When MoO2Cl2 adsorbed on a full inhibitor layer of hexamethyldisilazane (bound by SiMe3(NHSiMe3) + H* → SiC3H9* + SiC3H11N; 2.7 per nm²), less one molecule per cell, on amorphous Al2O3 with 7.2×10¹⁴ OH/cm² (supercell area of 1.11 nm²) is calculated with transition-state theory on HSE06-D3(BJ)//r2SCAN+rVV10 (remark: not checked against measurements; one patch of a glass that a learned potential made; the slab has a lower form; with estimated vibrations), the E_a(molecular desorption, 400 °C) in the Arrhenius rate law is 1.25 eV, the log10[k_des,mol (s⁻¹)] at 250 °C is 5.7, the log10[k_des,mol (s⁻¹)] at 400 °C is 8.4 and the log10[k_des,mol (s⁻¹)] at 550 °C is 10.1.